Simulation summary

r²SCAN+rVV10 predicts that Rb3Tl3PbCl8 [R-3m] has a V$_{zz}$ at the Pb nucleus of -0.33 ×10²¹ V/m² and an EFG asymmetry (Pb) of 0.00.
r²SCAN+U gives BaMnTeO$_6$ [#149] a Ba 5p PDOS per atom integrated over occupied states of 5.9, an occupied Ba 5p band center relative to the valence band maximum of -9.84 eV, a Mn 3d PDOS per atom integrated over occupied states of 4.8, an occupied Mn 3d band center relative to the valence band maximum of -3.29 eV, a Te 5s PDOS per atom integrated over occupied states of 0.7 and an occupied Te 5s band center relative to the valence band maximum of -8.74 eV.
r2SCAN gives the La-Zr compound LaZr$_3$ [#123] an ε″ (interband, 0.5 eV) of 74, an ε″ (interband, 0.75 eV) of 46, an ε″ (interband, 1 eV) of 48, an ε″ (interband, 1.25 eV) of 49, an ε″ (interband, 1.5 eV) of 39 and an ε″ (interband, 2 eV) of 21.
r²SCAN+rVV10 predicts that lithium thallium selenide (LiTlSe$_2$) [#122] has a minimum Li–Se interatomic distance of 2.52 Å and a minimum Tl–Se interatomic distance of 2.66 Å.
r²SCAN+rVV10 shifted to the HSE06 gap gives thallium terbium hafnium sulfide (Tl$_2$Tb$_2$HfS$_6$) [#12] a static refractive index n(0) of 2.53, an optical permittivity ε$_{opt}$ of 6.40, an index of refraction n for 589 nm light of 2.73, a long-wavelength birefringence of 0.051, a birefringence Δn at 589 nm of 0.088 and a direct absorption edge (α = 1 μm⁻¹) of 2.97 eV.
r2SCAN gives Y4ZnAl [P4/mmm] a minimum Y–Zn interatomic distance of 3.09 Å and a minimum Y–Al interatomic distance of 3.14 Å.
r2SCAN predicts that the Ca-Ir-Sn compound CaIrSn [#62] (remark: metallic, and in good metals electrons carry most of the heat) has a K/G of 3.04, a speed of sound (longitudinal) of 3.98 km s⁻¹, a shear wave velocity of 1.90 km s⁻¹, a mean acoustic wave velocity of 2.14 km s⁻¹, a θ$_D$ of 228 K and a κ$_{ph}$,min of 0.56 W/m-K.
r2SCAN gives the Ti-Ir compound Ti$_3$Ir$_5$ [#65] an elastic stiffness C44 of 189 GPa, an elastic stiffness C55 of 143 GPa and an elastic stiffness C66 of 168 GPa.